NbRuN₂Br₂ (P-6m2, no. 187) | PET-OMat-S (machine-learned potential) (remark: doubtful: it relaxed to a cell whose proportions differ from the given one's by over 8%) | G_VRH 22.37 GPa | Young's modulus (Voigt–Reuss–Hill average) 59.09 GPa | elastic modulus C11 185.2 GPa | elastic modulus C12 70.15 GPa | elastic modulus C13 11.47 GPa | elastic modulus C33 52.91 GPa
Ag2Mn2Ge2O7 (Ama2) | PBE+U | volume 14.9 Å³/atom
Bi₅Sb₃ (R3m, no. 160), external pressure of 3 GPa | MACE-MPA-0 (machine-learned potential) | volume 32.2 Å³/atom
Rh2Ni (P-3m1) | MACE-MPA-0 (machine-learned potential) | bulk modulus B_0 249 GPa